{"formula": "hexagonal CdS(10-10) covered by rhombohedral Ti5Al2C3(0001)", "xc": "r2SCAN+rVV10", "shortest distance across the interface [angstrom]": 2.43, "interface dipole barrier [eV]": -0.29}